Computed values

formula  symmetry  method  remark  alloy formation enthalpy from the Pnma parent compounds IrGe and IrPb [meV atom⁻¹]
Ir₂PbGe  Pmc2₁  PBEsol  doubtful: the cell and its end members may not have kept one structure  135.9
Ir4Pb3Ge  Pmm2  PET-OMAD-S (machine-learned potential)  doubtful: the cell and its end members may not have kept one structure  52.75